r2SCAN+D3(BJ) gives C5N4 (space group R3c, no. 161) (remark: doubtful) an electron effective mass of 2.24 electron masses.
rSCAN gives Sn (space group P6/mmm, no. 191) a density of states within about 0.2 eV of the Fermi level of 0.458 states/eV per atom and a mean Fermi velocity of 14.98 10⁵ m/s.
HSE06 predicts that LuBiO4 (space group P2_1/c, no. 14) (uniaxially strained by -0.5% along [001]) has a volume of 13.1 Å³ per atom.
r2SCAN predicts that Fe3Ir (space group P63/mmc) (-1.5% biaxial strain in the (0001) plane) has a strain normal to the (0001) plane of 0.812 %.
PBEsol gives In2O (space group Imma) a reflectance at 589 nm of 59.77 %, a refractive index at 589 nm of 2.089, an extinction coefficient at 589 nm of 3.351, a refractive index at 193 nm of 0.856 and an extinction coefficient at 193 nm of 1.735.
r2SCAN+rVV10 gives CdGeI4 (space group C2/m, no. 12) a formation energy of -0.76 eV per atom.
r2SCAN predicts that V2Ru4ZnSi (space group P4/nmm) (+3% biaxial strain in the (100) plane) has a lattice constant c of 12.28 Å, a density of 9.209 g/cm³, a mean distance to the nearest neighbour of 2.510 Å, a shortest distance from Zn to its first shell of neighbours of 2.594 Å, a longest distance from Zn to its first shell of neighbours of 3.043 Å and a strain normal to the (100) plane of -2.427 %.
LDA gives Ba3InO (space group Pm-3m, no. 221) a formation energy of -1.37 eV per atom.
LDA gives AlB4NP4 (space group R3m, no. 160) (at 10 gigapascals) a volume of 10.7 Å³ per atom.
r2SCAN predicts that Lu6WO12 (space group R-3, no. 148) has a formation energy of -3.63 eV per atom.
PET-OMat-S (machine-learned potential) predicts that Cu3AsTe4 (space group Pm, no. 6) has a formation energy of -0.01 eV per atom.
r2SCAN+D3(BJ) predicts that Hf3VS2Se6 (space group P3m1, no. 156) has a magnetic moment of 0.09 μB per atom.
HSE06 predicts that Zr2SSe3 (space group Pm, no. 6) has a calculated smallest direct gap of 1.352 eV.
r2SCAN predicts that CuZnGaSe3 (space group Cm) (Cm order with 57% unlike pairs) has a density of 5.413 g/cm³, a mean distance to the nearest neighbour of 2.390 Å, a lattice constant a of 6.893 Å, a lattice constant b of 11.96 Å, a lattice constant c of 6.875 Å and a β of the conventional cell of 109.4 °.
GAM gives Ni7Sn (space group P-6m2, no. 187) a density of states within about 0.2 eV of the Fermi level of 1.633 states/eV per atom, a spin polarisation near the Fermi level of -73.88 % and a largest spin moment on one atom of 0.783 μB.
r2SCAN gives Y6ScBN8 (space group P2/m, no. 10) a calculated smallest direct gap of 0.735 eV.
vdW-DF-C09 predicts that CdHgMgTe3 (space group I4mm, no. 107) (at 1 gigapascals) has a volume of 26.8 Å³ per atom.
PBEsol gives RuGaCl6 (space group R-3) (-3% biaxial strain in the (0001) plane) a volume of 19.4 Å³ per atom.
MACE-MPA-0 (machine-learned potential) predicts that PbHg3Te4 (space group P-43m, no. 215) has a shear modulus (Hill average) of 2.29 GPa, a Young's modulus (Hill average) of 6.72 GPa, an elastic constant C11 of 40.57 GPa, an elastic constant C12 of 32.42 GPa, an elastic constant C44 of 1.52 GPa and a Poisson's ratio (Hill average) of 0.468.
PET-OMat-S (machine-learned potential) gives MgPtNiIn (space group F-43m) (at 2 GPa) a volume of 15.8 Å³ per atom.
HSE06 gives Hf2Ir3CuSi4 (space group P-4m2, no. 115) a volume of 15.3 Å³ per atom.
HSE06+D3(BJ) gives C20H12As4S4 (space group C2/c, no. 15) a volume of 13.3 Å³ per atom.
r2SCAN predicts that Ca4Pd3Zn (space group Pmm2, no. 25) has a formation energy of -0.60 eV per atom.
DSH predicts that BaSrCa2Sb2O (space group I4mm, no. 107) has a calculated band gap of 1.34 eV.